Crystal & Space group & Case & Functional & Remark & Result & lab value \\
\hline
MoIr$_{4}$Al$_{5}$ & P4/mmm & - & HSEsol & - & electronic DOS in a window of about ±0.2 eV centered on the Fermi energy 0.280 states/eV per atom & - \\
Lu4P3Sb & Cmmm & - & PBEsol+SOC & - & electronic DOS in a window of about ±0.2 eV centered on the Fermi energy 0.135 states/eV per atom & - \\
VTa$_{3}$ & P4/mmm & on the lattice of VW3 & WC & - & electronic DOS in a window of about ±0.2 eV centered on the Fermi energy 1.374 states/eV per atom; Fermi-surface average of v$_{F}$ 4.846 10⁵ m/s & - \\
Ru3Al & Fm-3m & - & PBEsol+SOC & - & electronic DOS in a window of about ±0.2 eV centered on the Fermi energy 0.992 states/eV per atom; largest local magnetic moment (spin contribution) 0.929 μB; max. abs. orbital moment on a single atom 0.017 μB & - \\
SrRuSi$_{3}$ & I4mm & - & rev-vdW-DF2 & - & electronic DOS in a window of about ±0.2 eV centered on the Fermi energy 0.455 states/eV per atom & - \\
SnCd4Se2Te3 & R3m & - & PBEsol & - & electronic DOS in a window of about ±0.2 eV centered on the Fermi energy 0.144 states/eV per atom; G$_{H}$ 25.66 GPa; Hill-averaged Young's modulus 67.33 GPa; ν (Hill average) 0.312; aggregate compressional wave velocity V$_{P}$ 3.619 km/s; aggregate shear-wave velocity V$_{S}$ 1.892 km/s & - \\
Nb$_{6}$MoSn & Pm$\bar{3}$ & - & r²SCAN+SOC & doubtful & electronic DOS in a window of about ±0.2 eV centered on the Fermi energy 0.610 states/eV per atom & - \\
MnFe$_{2}$Pt$_{3}$ & P2/m & on the lattice of MnFe2Ni3 & optB88-vdW & doubtful & electronic DOS in a window of about ±0.2 eV centered on the Fermi energy 1.215 states/eV per atom; spin polarisation in the vicinity of the Fermi level 3.36 %; largest local magnetic moment (spin contribution) 1.311 μB & - \\
Y$_{2}$PdAg & P4/mmm & - & optB88-vdW & - & electronic DOS in a window of about ±0.2 eV centered on the Fermi energy 0.798 states/eV per atom & - \\
MAX-phase Hf$_{2}$AlC & - & - & PBEsol & - & electronic DOS in a window of about ±0.2 eV centered on the Fermi energy 0.282 states/eV per atom; G$_{H}$ 111.0 GPa; Hill-averaged Young's modulus 264.9 GPa; C11 303.9 GPa; C12 68.96 GPa; C13 70.59 GPa & - \\
AuInAg$_{2}$ & P4mm & on the lattice of AuInSn2 & r²SCAN-L & - & electronic DOS in a window of about ±0.2 eV centered on the Fermi energy 0.355 states/eV per atom & - \\
Al2B2P3As & P3m1 & +3% shear strain between [0001] and [11-20] & LDA & - & electronic DOS in a window of about ±0.2 eV centered on the Fermi energy 0.078 states/eV per atom; strain energy 1.945 meV/atom; σ$_{shear}$ 1.304 GPa & - \\
WTiCN & R3m & at 7.5 GPa & optB88-vdW & - & electronic DOS in a window of about ±0.2 eV centered on the Fermi energy 0.347 states/eV per atom; Fermi-surface average of v$_{F}$ 6.090 10⁵ m/s & - \\
ZrCoZn & Cmcm & - & HSE06 & - & electronic DOS in a window of about ±0.2 eV centered on the Fermi energy 0.413 states/eV per atom & - \\
CoPt$_{3}$ & C2/m & +3.6% biaxial strain in the (001) plane, other dimensions held & PBEsol+SOC & - & electronic DOS in a window of about ±0.2 eV centered on the Fermi energy 1.328 states/eV per atom; largest local magnetic moment (spin contribution) 2.067 μB; max. abs. orbital moment on a single atom 0.081 μB & unstrained CoPt3 (Cu3Au type, Pm-3m): ordered moment 1.64 μB (for Co, atomically ordered) \\
Nb$_{4}$Pd & Fmmm & - & r2SCAN & - & electronic DOS in a window of about ±0.2 eV centered on the Fermi energy 1.007 states/eV per atom & - \\
RuGe2 & C2/m & - & LDA & - & electronic DOS in a window of about ±0.2 eV centered on the Fermi energy 0.246 states/eV per atom & - \\
Zr$_{2}$CuAl$_{2}$ & P4/mbm & on the lattice of Zr2AuAl2 & LDA & - & electronic DOS in a window of about ±0.2 eV centered on the Fermi energy 0.495 states/eV per atom & - \\
HfPt8 & I4/mmm & - & HISS & - & electronic DOS in a window of about ±0.2 eV centered on the Fermi energy 0.675 states/eV per atom & - \\
Ta2NbWCu2 & Cmmm & - & optPBE-vdW & - & electronic DOS in a window of about ±0.2 eV centered on the Fermi energy 0.629 states/eV per atom & - \\
PtAu4 & I4/m & - & r²SCAN+SOC & - & electronic DOS in a window of about ±0.2 eV centered on the Fermi energy 0.334 states/eV per atom & - \\
CaNiCu & Imma & - & HSE06 & - & electronic DOS in a window of about ±0.2 eV centered on the Fermi energy 0.248 states/eV per atom & - \\
HfCu$_{3}$S$_{4}$ & P$\bar{4}$3m & on the lattice of HfAg3S4 & HSE06 & - & electronic DOS in a window of about ±0.2 eV centered on the Fermi energy 0.751 states/eV per atom & - \\
HfPtZn$_{4}$ & P6/mmm & - & MS2 & - & electronic DOS in a window of about ±0.2 eV centered on the Fermi energy 0.264 states/eV per atom & - \\
TiNb$_{2}$Al$_{2}$ & P4/mbm & on the lattice of TiMo2Al2 & PBEsol & - & electronic DOS in a window of about ±0.2 eV centered on the Fermi energy 0.713 states/eV per atom & - \\
Nb3Rh & Pm-3n & +1% uniaxial strain along [110] & optPBE-vdW & - & electronic DOS in a window of about ±0.2 eV centered on the Fermi energy 0.813 states/eV per atom; strain energy 0.873 meV/atom; uniaxial stress σ (positive in tension) 1.871 GPa & - \\
CaAl$_{2}$Ga$_{4}$ & I4/mmm & on the lattice of CaMg2Ga4 & LDA & - & electronic DOS in a window of about ±0.2 eV centered on the Fermi energy 0.464 states/eV per atom & - \\
CuPtF6 & R-3 & -2% uniaxial strain along [0001] & PBEsol & - & electronic DOS in a window of about ±0.2 eV centered on the Fermi energy 0.686 states/eV per atom; spin polarisation in the vicinity of the Fermi level -99.88 %; largest local magnetic moment (spin contribution) 0.662 μB; strain energy 0.796 meV/atom; uniaxial stress σ (positive in tension) -0.944 GPa & - \\
ZrV$_{2}$S$_{5}$Se & Cm & - & HSE06 & - & electronic DOS in a window of about ±0.2 eV centered on the Fermi energy 0.152 states/eV per atom; spin polarisation in the vicinity of the Fermi level 58.28 %; largest local magnetic moment (spin contribution) 1.233 μB & - \\
LaYPt$_{2}$ & Amm2 & +1.6% biaxial strain in the (001) plane & MS-B86bl & - & electronic DOS in a window of about ±0.2 eV centered on the Fermi energy 0.657 states/eV per atom; Fermi-surface average of v$_{F}$ 4.699 10⁵ m/s; strain energy 4.344 meV/atom; average in-plane stress (tensile positive) 1.843 GPa & - \\
Rb$_{2}$NaCaF$_{6}$ & Fm$\bar{3}$m & at 12 GPa & SCAN+rVV10 & doubtful: a missing or small moment may come from starting with too little spin, or none & electronic DOS in a window of about ±0.2 eV centered on the Fermi energy 1.718 states/eV per atom & - \\
Hf$_{6}$PtAl$_{2}$ & P$\bar{6}$2m & at 2 GPa & r2SCAN & - & electronic DOS in a window of about ±0.2 eV centered on the Fermi energy 0.725 states/eV per atom & - \\